| Formula | Space group | Case | Functional | Remark | Result |
|---|---|---|---|---|---|
| monoclinic La6Ge3I5 | No. 12 | r2SCAN structure, axes b < c < a | PBEsol + Boltzmann transport with a constant relaxation time | the same calculation in r2SCAN missed its lab check on Hall coefficients for a constant mean free path; without dispersion, so weakly bound layers or chains may lie too far apart; so anisotropic that a polycrystal's value can lie far from the mean | direction-averaged ordinary low-field Hall coefficient RH at 295 K (negative for electrons) -22.7 ×10⁻¹⁰ m³/C |
| the reaction CHNH* → CH* + NH* on Al/Ni-terminated NiAl(110) | - | - | r2SCAN+rVV10//rev-vdW-DF2 | the same calculation in rev-vdW-DF2 missed its lab check | forward activation barrier from the adsorbed reactant 0.91 eV |
| the reaction CH3C(C)O* → CH3CO* + C* on Ni(111) | - | - | harmonic transition-state theory on r2SCAN+rVV10//rev-vdW-DF2 | the same calculation in rev-vdW-DF2 missed its lab check on barriers | log10 kf(200 °C) in s⁻¹ 0.6; log10 kf(300 °C) in s⁻¹ 2.7; log10 kf(400 °C) in s⁻¹ 4.1; log10 of the site-normalized backward rate constant in s⁻¹ at unit coverages, 300 °C 7.8 |
| zircon (ZrSiO4) | - | O-vacancy-assisted migration of O-site Cl, path: the lowest for long-range travel, charge +3 | PBEsol | not checked against measurements | minimum eigenvalue of ΔPij = Pij(saddle) − ⟨Pij(ground state)⟩, averaged over orientations, P being the elastic dipole tensor (positive for expansion) -9.5 eV; intermediate principal value of the saddle-point elastic dipole tensor relative to the orientation-averaged ground state (positive = expansive) 8.2 eV; max. principal value of the migration dipole tensor, transition state minus orientational average of the ground state (> 0 for expansion) 15.0 eV |